Simulation summary

PET-OMat-S (machine-learned potential) gives an Al substitutional on In (next to 3 Co and 3 Cu) in CoCuIn3 (P3m1) (1 in 18) a ΔE_sub of -0.6 eV.

HSE06 gives a Ga substitutional on Sn (site 1 of 3) in PdSn5 (Fmmm) (1 in 20) a ΔE_sub of 0.0 eV.